{"formula": "decomposition of surface-bound C2H6 to surface-bound C2H5 and hydrogen adatom on Mo(110)", "xc": "harmonic transition-state theory on rev-vdW-DF2", "remark": "this method missed its lab check on barriers", "log10 k_fwd (s⁻¹) at 200 °C": 6.2, "log10 k_fwd (s⁻¹) at 300 °C": 7.2, "log10 k_fwd (s⁻¹) at 400 °C": 7.9, "log10(k_rev/s⁻¹) at 300 °C, per site at unit coverages": 1.6, "log10 of the probability of reaction per surface impingement from the gas at 300 °C": -4.8}
{"formula": "elementary step Al(CH3)3* → Al(CH3)2* + CH3* on Ru(0001) at an Al precoverage of 13.8 nm⁻²", "case": "in-plane cell area 1.02 nm²", "xc": "harmonic transition-state theory on r²SCAN+rVV10//rev-vdW-DF2", "remark": "the same calculation in rev-vdW-DF2 missed its lab check on clean surfaces' barriers; an adsorbed state may be short-lived; the surface itself rearranges; may be too fast, as any rise to the separated fragments isn't counted", "log10 k_fwd (s⁻¹) at 200 °C": 13.0, "log10 k_fwd (s⁻¹) at 300 °C": 13.1, "log10 k_fwd (s⁻¹) at 400 °C": 13.1}